DFT results

Q: What does GGA-PBEsol give for tetragonal GdIr2Ga2 [No. 139] (-1% [001] uniaxial strain)?
A: The mean strain normal to the load axis is 0.361 %.

Task: estimate the HSE result for monoclinic Mg2Sc2MoWO8 [No. 12] (P = 15 GPa) (remark: not the ground state).
Answer: V/N 10.8 Å^3/atom

Q: What does SevenNet-0 (machine-learned potential) give for orthorhombic ditungsten nitride [No. 59]?
A: The E_f is -0.18 eV atom⁻¹.
Experiment gives W2N (Fm-3m) a formation enthalpy of -71.13 kJ/mol (298 K).

Q: What does r²SCAN give for monoclinic Zr3S3SeTe2 [No. 8] (-1.5% (001) biaxial strain)?
A: The calculated energy gap is 0.50 eV.

Q: What does HISS+SOC give for monoclinic Y2NaAgS4 [No. 6]?
A: The calculated energy gap is 3.65 eV.

Q: What does r²SCAN+rVV10 give for tetragonal Pb2InO3F [No. 129] (remark: doubtful: it includes the strain energy of another functional's geometry)?
A: The E_f is -1.72 eV atom⁻¹.

Task: estimate the GGA-PBEsol result for In4GaP4Sb [Imm2] (remark: without LO-TO splitting).
Answer: ω_max(Γ) 325 cm-1

Task: estimate the GGA-PBEsol result for fluorite-type tin dioxide (remark: doubtful: the gap is so narrow that the bands may be crossed or inverted).
Answer: calculated smallest direct gap 1.501 eV
Experimentally, SnO2 (P42/mnm) has a band gap of 3.6 eV (bulk).